Computed values

## hexagonal MgTa3B8 in P6/mmm, Ag-for-Mg substitution (Ag_Mg), substitution level 1/4
PET-OMAD-S (machine-learned potential) results
ΔE_sub: 2.5 eV

## In2PBi in I-42d, neutral In vacancy, 32-atom cell
DFT-PBEsol results
calculated electronic gap between occupied and empty levels: 0.000 eV

## ZrTiNi4Te6 in Pm
rev-vdW-DF2 results
E_f: -0.5 eV atom⁻¹

## (110)-oriented tetragonal Mg4Ag5Bi surface in P4/mmm, film 7.1 angstroms in thickness
DFT-r2SCAN results
surface formation energy: 0.7 J m-2

## hexagonal CsSnBi in P6_3mc
PET-MAD-S 1.6 (machine-learned potential) results
V/N: 44 Å³/atom

## (110)-oriented orthorhombic Ti3IrO surface in Cmcm, film 8.6 angstroms in thickness
DFT-HSE06 results
calculated band gap E_g: 0.0 eV

## Sc4ZrPd5 in P4/mmm
DFT-r2SCAN results
N(E) within ~0.4 eV of E_F: 0.734 states/eV per atom

## tetragonal TaFePt2 in I4/mmm
DFT-PBEsol results
V/N: 14 Å³/atom